Calculated properties

hexagonal GaCo5Fe4 (P63/mmc)
functional: DFT-r2SCAN
formation energy per atom: -0.15 eV/atom

orthorhombic MgCaK2Sb2 (Ibam)
functional: DFT-PBE
formation energy per atom: -0.70 eV/atom

hexagonal BiAgSr (P63mc)
functional: DFT-r2SCAN
formation energy per atom: -0.72 eV/atom

NiP2O6 (C2)
functional: DFT-PBE
formation energy per atom: -1.74 eV/atom

monoclinic Mn5Na6Te8 (C2)
functional: DFT-r2SCAN
formation energy per atom: -0.86 eV/atom

monoclinic AlZn2Ni2Mn5 (C2/m)
functional: DFT-r2SCAN
formation energy per atom: -0.21 eV/atom

monoclinic CrRbCl3 (C2/c)
functional: PBE+U
formation energy per atom: -1.76 eV/atom

PaRu2Os2B4 (P42)
functional: DFT-r2SCAN
formation energy per atom: -0.46 eV/atom